DFT results

When orthorhombic Rb2Ni5Se5 in Pmmm is calculated with DFT-r2SCAN, the ρ is 5.64 g cm⁻³, the E_hull (compound itself excluded from the hull) is 153 meV/atom, the crystal binding energy relative to isolated atoms is 3.59 eV atom⁻¹ and the electronic density of states at the Fermi level N(E_F) is 0.66 per eV per atom.
We ran DFT-HSE06 on B-type Sm2O3 and found that its ρ is 7.76 g cm⁻³. Experiment gives it a density of 7.68 g/cm³ (monoclinic).